Calculated properties

[SevenNet-0 (machine-learned potential)] TiMo (0 1 0) surface (space group Cmmm), d_slab = 7.0 Å: surface energy = 2.49 J/m2
[PET-OMat-S (machine-learned potential)] In₆P₄SbAs (space group Pm): shear modulus (Hill average) = 27.09 GPa, Young's modulus (Hill average) = 68.95 GPa, highest zone-centre vibration of the computed cell = 301.4 cm⁻¹, energy of mixing from In3P2As and In3P2Sb in the Pm structure = 4.069 meV/atom
[DFT (PBEsol)] ZrCo₂ (space group Fd3̄m), neutral antisite cobalt on the zirconium sublattice (Co_Zr), 24-atom supercell, Co-rich conditions: formation energy = 0.21 eV
[HSE06@PBE] WTeS (space group C2/m), sheet, 2 layers: ionization potential = 4.81 eV
[DFT (PBEsol)] InAlAsSb (space group R3m): volume = 22.8 Å³/atom
[DFT (PBE)] Al₄SbPAs₂ (space group Pm): bulk modulus = 64 GPa
[DFT-LDA] E-phase TiNiSi (1 0 0) surface, d_slab = 12.3 Å (remark: doubtful: it includes the strain energy of another functional's geometry): surface energy = 3.08 J/m2
[r2SCAN meta-GGA] In₂Al₃GaSb₂As₄ (space group C2): density = 4.786 g/cm³, mean distance to the nearest neighbour = 2.544 Å, lattice constant a = 5.971 Å, lattice constant b = 17.97 Å, lattice constant c = 5.971 Å, β of the conventional cell = 90.43 °
[DFT (PBE)] GeSi₄ (space group C2/m): lattice constant a = 6.772 Å, lattice constant b = 3.912 Å, lattice constant c = 16.11 Å
[HSE06 hybrid DFT] wurtzite BP (101̄0) surface, d_slab = 11.0 Å: calculated band gap = 1.29 eV [measured: bulk BP (adamantine, F-43m): band gap 2.0 eV (300 K)]
[PBE+D3(BJ)] In₉Ga₃Se₉TeS₂ (space group P31m): calculated band gap = 0.36 eV
[DFT-LDA] Sn₂Si₃C₂Ge₃ (space group R3m) (remark: doubtful): density of states within about 0.2 eV of the Fermi level = 0.157 states/eV per atom
[DFT (PBEsol)] CdHgSeTe (space group R3m), (11-20) surface, 6.7 Å film: ionization potential = 5.25 eV
[DFT (PBEsol)] Mo₂GeSi₃ (space group Amm2): lattice constant a = 4.554 Å, lattice constant b = 4.557 Å, lattice constant c = 7.918 Å, density = 7.051 g/cm³, mean distance to the nearest neighbour = 2.601 Å, shortest distance between two atoms = 2.582 Å
[PET-OMat-S (machine-learned potential)] InAl₄P₃As₂ (space group Cm) (remark: without LO-TO splitting): highest zone-center phonon = 421 cm-1
[DFT (PBE)] MgSiO₃ (1 0 0) surface (space group C2/m), d_slab = 15.5 Å: ionization potential = 6.48 eV
[SevenNet-0+D3(BJ) (machine-learned potential)] KCdSb (space group P4/nmm), neutral Sb-on-Cd antisite, 24-atom cell, from the pure elements: formation energy = 0.78 eV
[r2SCAN meta-GGA] SrAlGe (space group P6̄m2), neutral antisite aluminum on the germanium sublattice (Al_Ge), supercell of 24 atoms: mean outward shift of the defect site's first shell of neighbours = 0.004 Å, largest shift of a host atom = 0.021 Å
[r2SCAN+D3(BJ)-ATM] tetragonal SrZrO3 (space group I4/mcm): static dielectric constant = 42.3 [measured: SrZrO3 (Pnma): static permittivity 30 (ceramic, at 11 GHz)]
[revPBE] AgAuSn (1 0 0) surface (space group I4mm), d_slab = 5.5 Å: work function = 3.92 eV
[SevenNet-0 (machine-learned potential)] InAlN₂ (space group Pmc2₁): highest zone-centre vibration of the computed cell = 696.7 cm⁻¹
[PBEsol0] GeSi₇ (space group R3m), indium-for-silicon substitution (In_Si) (site 1 of 7), 1 of 28 replaced: calculated widest gap near the Fermi level = 0.328 eV, calculated gap between filled and empty levels = 0.000 eV
[WC] Ni₂Ge₃ (101̄0) surface (space group P3̄m1), d_slab = 10.5 Å: density of states within about 0.2 eV of the Fermi level = 0.525 states/eV per atom
[DFT-LDA] Ge3Si3N8 (space group C2), Ga substituting for Si (site 1 of 2), 1 in 6 (remark: doubtful: it includes the strain energy of another functional's geometry): substitution energy = 2.93 eV